First-principles data

I4/mmm In(001) on a Cmcm TaB(010) substrate, fit 2; r2SCAN+rVV10; separation work: 3.74 J m⁻²; shortest interatomic distance across the interface: 2.83 angstrom; Φ(film) − Φ(substrate): -0.521 eV
Fm-3m Co2FeAl(100) deposited on Cmcm AgCuS(010); r2SCAN+rVV10 with HSE06 band edges (remark: this method failed a lab check: a barrier's change between two metals on one substrate); electron Schottky barrier: 0.378 eV; hole Schottky barrier: 0.751 eV
Pbcn AlTaO4(010)/P2_13 RuSi(110) heterostructure; r2SCAN+rVV10 with HSE06 band edges; valence band step from the substrate to the film: -4.17 eV; conduction band step from the substrate to the film: 0.118 eV
F-43m BeTe(110)/F-43m GaAs(110) heterostructure; r2SCAN+rVV10 with HSE06 band edges; valence band step from the substrate to the film: -0.354 eV; conduction band step from the substrate to the film: 0.723 eV